Calculations on an O vacancy with added H and OH near the interface of SiO2 on the polar faces of 4H-SiC (0.7 Å into the amorphous SiO2 from interface 2, the C face, (000-1), of 4H-SiC against SiO2) with HSE06 hybrid DFT (remark: one site in one model; a lower structure may be missing; its depth differs with its charge; not checked against measurements) yield a passivation reaction energy (negative if exothermic) exchanging atoms with H2 molecules and O2 molecules (Fermi level at mid-gap of 4H-SiC) of -5.38 eV and a passivation reaction energy (negative if exothermic) from H2O (Fermi level at mid-gap of 4H-SiC) of -2.77 eV.